crystal  symmetry  system  theory  result  experiment
W6ReMo  P-4m2, no. 115  (1,1) superlattice  PBE  formation energy 0.1 eV/atom  -
InS  -  freestanding sheet  HSE06  calculated smallest direct gap 2.855 eV  -
zinc-blende AlAs  F-43m  -  PBE  Vickers hardness (empirical estimate) 6.010 GPa; longitudinal speed of sound in a polycrystal 5.788 km/s; transverse speed of sound in a polycrystal 3.328 km/s; elastic Debye temperature 383.9 K  Vickers hardness 5 GPa (zincblende), longitudinal speed of sound 5.7 km/s (approximate, derived from GaAs/AlAs superlattice line frequencies with elastic model, along growth axis, Raman folded acoustic phonons), Debye temperature 417 K (sphalerite)
BiSbTe3  -  freestanding sheet, double layer, interlayer rotation 180°, Te–Te eclipsed across the interface  r2SCAN  calculated smallest direct gap 0.951 eV  -